Calculated properties

monoclinic hafnium oxide (P2_1/c, #14), substitutional N on the O site next to substitutional Sc on the Hf site, charge +1, at a 3-fold site of O, C1 symmetry by PBEsol at r2SCAN's lattice => N–O bond length at the defect 1.388 Å